{"formula": "LiInW2O8", "sg": "C2/c", "xc": "DFT (r2SCAN)", "magnetic moment per atom [μB/atom]": 0.00}
{"formula": "Ag1 Sb2", "sg": "Pa-3", "xc": "DFT (r2SCAN)", "magnetic moment per atom [μB/atom]": 0.00}